Simulation summary

[r2SCAN] alpha-quartz SiO2 (P3221), B on Si's site, net spin 2 μB at charge +1 and 1 μB at charge 0, in a metastable form at charge +1 (remark: the same atoms are lower as another defect; one charge would lose its carrier to a band; such energies were too low in their lab check): E_em^vert (e⁻ capture, initial q = +1) = 6.09 eV, vertical valence-band-to-defect transition energy, initial charge +1 = 0.52 eV
[r2SCAN] m-HfO2, substitutional ruthenium on the hafnium site, spin-polarized, total moment 0 μB at charge state -2 and 1 μB at charge state -3 (remark: a lower electronic state was found; one charge is never the lowest (negative U); the host also self-traps holes; such energies were too low in their lab check): E_em for hole capture at q = -3 (vertical, if radiative) = 1.78 eV